Computed values

Formula	Space group	System	Theory	Remark	Result
Ta₂Nb₃Pt	Cmmm, orthorhombic	-	MACE-MPA-0 (machine-learned potential)	-	atomic volume 17.8 Å3/atom
CaBiO₃	C2/c, monoclinic	neutral O vacancy (VO) (site 2 of 3), 40-atom cell, from the pure elements	DFT-r2SCAN	-	energy of formation 1.80 eV
Ba5Ca	P4/mmm	-	vdW-DF2	-	electronic density of states near the Fermi level (within about 0.2 eV) 1.413 states/eV per atom
BaIr₂In₉	P6/mmm, hexagonal	Co replacing Ir (CoIr), 1 in 4	BLYP	doubtful: it includes the strain energy of another functional's geometry	substitution energy 0.84 eV
Sc₅ZrAu₄	P4/mmm, tetragonal	(1 1 0) face, 9.4 Å film	DFT-PBEsol	-	E_surf 1.28 J/m²
Pt₄CuAl₃	C2/m, monoclinic	Sn replacing Al (SnAl) (next to 4 Al and 8 Pt), 1 in 12	DFT-PBEsol	-	electronic density of states near the Fermi level (within about 0.4 eV) 0.272 states/eV per atom
BaPtBi	P-6m2, hexagonal	neutral Pt vacancy (VPt), 24-atom cell	DFT-r2SCAN	doubtful	electronic density of states near the Fermi level (within about 0.4 eV) 0.647 states/eV per atom
Cs2RbScF6	Fm-3m	-	SevenNet-0 (machine-learned potential)	-	atomic volume 21.6 Å3/atom
SrPtAuSn₂	P4/nmm, tetragonal	(1 0 0) face, 4.7 Å film	BLYP	-	electron work function 2.88 eV
rutile-type nickel fluoride	-	In replacing Ni (InNi), 1 in 8	r2SCAN+rVV10	doubtful: the moment doesn't fit the electron count, so bands are partly filled on this k-mesh	total spin moment ms of the cell 1.317 Bohr magnetons; largest local magnetic moment (spin contribution) 1.715 Bohr magnetons
Al₈C₃N₄	R-3m, rhombohedral	Cu replacing Al (CuAl) (next to 1 C and 3 N), 1 in 24	optPBE-vdW	-	electronic density of states near the Fermi level (within about 0.4 eV) 0.200 states/eV per atom; spin polarization P close to the Fermi level -17.63 %; total spin moment ms of the cell 1.433 Bohr magnetons; largest local magnetic moment (spin contribution) 0.413 Bohr magnetons
Sc3SiSe	P21/m	(001) surface, 15.1 Å film	HSE12	-	electron work function 3.13 eV
Rb2PBr5	-	(100) film, about 12 Å thick (on the ordered crystal's own axes), with Cl for the outermost Br	DFT-HSE06	-	electron affinity χ 2.98 eV
LiPbBr3	P21/m	-	DFT-HSE06	-	cell length a 7.292 Å; b-axis lattice constant 4.468 Å; c 10.41 Å
Ni5CuGe2	Pbam	-	DFT-r2SCAN	-	electronic density of states near the Fermi level (within about 0.4 eV) 0.493 states/eV per atom
SrTl₂SnCl₆	R3, rhombohedral	Cd replacing Tl (CdTl) (site 2 of 2), 1 in 8	DFT-PBEsol	-	cell length a 7.637 Å; c 18.95 Å; mean distance between the dopant and its 6 nearest neighbours 2.999 Å; ΔV/V (per-atom volumes) -1.033 %
SrPtAl2Si	I4mm	(100) surface, 8.4 Å film	DFT-PBEsol	-	electron work function 3.87 eV
LaFeSi₂	Cmcm, orthorhombic	(0 0 1) face, 8.0 Å film	HSE12s	-	total magnetic moment per atom 0.70 μB per atom
cesium manganese chloride (CsMnCl₃)	Pm-3m, cubic	-	DFT (LDA)	-	largest local magnetic moment (spin contribution) 4.660 Bohr magnetons
Ag₂TeS	Cmc2₁, orthorhombic	neutral Ag vacancy (VAg) (next to 2 S), 32-atom cell	DFT-PBEsol	-	electronic density of states near the Fermi level (within about 0.4 eV) 0.168 states/eV per atom
Mn₃Fe₄	C2/m, monoclinic	(1 1 0) face, 3.8 Å film	DFT-r2SCAN	-	electronic density of states near the Fermi level (within about 0.2 eV) 0.990 states/eV per atom; spin polarization P close to the Fermi level -54.43 %; largest local magnetic moment (spin contribution) 3.492 Bohr magnetons
Ta₄Co₅	I4/mmm, tetragonal	(1 0 0) face, 4.0 Å film	PBEsol+SOC	-	total magnetic moment per atom 0.69 μB per atom
platinum diselenide (PtSe₂)	-	Al replacing Pt (AlPt) in a sheet, 1 in 12	DFT-PBEsol	-	substitution energy -0.39 eV
Ti2TaGe2	P4/mbm	-	MS2	doubtful: it includes the strain energy of another functional's geometry	ΔEf -0.68 eV per atom